## reactant complex of the gas-phase addition Nb((CH3)3CN)(N(CH3)2)3 + BH3 → NbH(BH2NC(CH3)3)(N(CH3)2)3, spin-zero state
ωB97X-D3(BJ) results
d(B–H) for the bond broken by the reaction: 1.26 Å
Mayer bond order of the B–H bond broken in the reaction: 0.77
distance between the Nb and H atoms that become bonded in the reaction: 2.15 Å
Mayer bond order for the niobium–hydrogen bond established in the course of the reaction: 0.19
distance between the B and N atoms that become bonded in the reaction: 3.65 Å
Mayer bond order for the boron–nitrogen bond established in the course of the reaction: 0.00